compound  space group  system  theory  remark  work function φ [eV]
HfZrTaS6 (hafnium zirconium tantalum sulfide)  Cm  ultrathin sheet, layer number N = 1  PBE+D3(BJ)  -  5.2
VTeSe  P3m1  ultrathin sheet, layer number N = 1  DFT (LDA)  doubtful  5.3
Ni3In2Sb2 (nickel indium antimonide)  C2/m  (001) face, film thickness 14.9 Å  DFT (LDA)  -  4.1
LuLa intermetallic  -  film with its surfaces parallel to the (11-20) planes, with a thickness of about 11 Å  optB88-vdW  -  2.3
lautite (CuAsS)  Pnma  (001) face, film thickness 8.2 Å  DFT-r2SCAN  -  5.0
TaNbC (tantalum niobium carbide)  -  film with its surfaces parallel to the (11-20) planes, about 9 Å thick, with tungsten in place of the outermost tantalum  DFT-r2SCAN  -  3.7
Ta2AsP  Imm2  (100) surface, 10.1 Å film  DFT (LDA)  -  4.9
HfTiN2  P4/mmm  (110) surface, 6.5 Å film  DFT (LDA)  -  2.8